According to GGA-PBEsol, Si–vacancy pair on the W sublattice in tungsten silicide (WSi2) in I4/mmm, #139 (remark: the same calculation in r2SCAN missed its lab check on diffusion in compounds; may not be converged with the cell's size) has an effective defect formation energy in the stoichiometric compound at 300 °C of 5.45 eV.

According to GGA-PBEsol, Y,Ge-codoped polar orthorhombic (Pca2_1) HfO2 with Y on 12.5% and Ge on 6.25% of the cation sites and compensating vacancies on 3.12% of the O sites (unstressed, one Hf26Y4Ge2O62 special quasi-random structure, single-domain, long axis labelled 1, positive 3 along the polarization relative to the fluorite parent phase) (remark: not checked against measurements) has a stress-form piezoelectric constant (e31) of -0.91 C/m2, a stress-form piezoelectric constant (e32) of -0.96 C/m2, a stress-form piezoelectric constant (e15) of 0.10 C/m2 and a stress-form piezoelectric constant (e24) of 0.72 C/m2.